{"compound": "hydroxylated monoclinic HfO₂ (1̄11) facet with 2.3 terminal OH and 2.3 μ-OH groups per nm²", "system": "surface Hf atom (bonded to 6 O, and to O of the adsorbate; 1.8 Å below the adsorbate-free surface's top heavy atom; one of 2 alike) beside reacted acetylacetone (enol) (split into C5H7O2 (on Hf) and H (on O)), adsorbed at a surface density of 0.76 × 10¹⁴ per cm²", "method": "HSE06 ΔSCF on r²SCAN+rVV10 geometries", "remark": "its lab check passed, but had no case like this; other products may be lower; less sure for a transition metal in a compound", "ΔBE(Hf 4f7/2) vs. the substrate peak [eV]": 0.13}